| formula | symmetry | theory | electron mass (in the ab plane) [m_e] |
|---|---|---|---|
| rhombohedral RbCu₂PuBr₆ (rubidium copper plutonium bromide) | R3̄ | r²SCAN+rVV10 | 21 |